Simulation summary

Task: estimate the optB88-vdW result for ScSb2Se3SBr [Cm] (remark: doubtful: it includes the strain energy of another functional's geometry).
Answer: energy of mixing from ScSb2S4Br and ScSb2Se4Br in the C2/m structure -6.707 meV/atom